PBE gives Si3B2N6 (P31m) a magnetic moment of 0.00 μB/atom.
r2SCAN predicts that Tl2PtSe2 (Pbam, No. 55) has a G of 10 GPa and an elastic modulus of 27 GPa.
r2SCAN+rVV10 predicts that Mg3TeSeS (P21) has a calculated density of 3.20 g/cm³, a ΔE vs. competing phases of 37 meV per atom and a cohesive energy Ec of 3.65 eV atom⁻¹.
r2SCAN predicts that Cs2NaLaAs2 (P42/nmc, No. 137) has a ΔHf of -0.94 eV atom⁻¹.
r2SCAN+rVV10 predicts that LaAuGa2 (Cmcm, No. 63) has a bulk modulus K of 88 GPa.
HSE06 predicts that LiFeSe2 (Pna21, No. 33) has a calculated min. direct gap of 2.20 eV and a calculated density of 3.90 g/cm³.
r2SCAN+rVV10 predicts that ilmenite (FeTiO3) has a calculated VBM–CBM gap of 0.07 eV.
r2SCANh gives NdCrOS (R-3m, No. 166) (remark: 4f moments left out) a maximum local magnetic moment of 3.69 Bohr magnetons, a Js of 0.00 T and an energy gain of the FM state over the most stable alternative spin configuration of -387 meV per magnetic atom.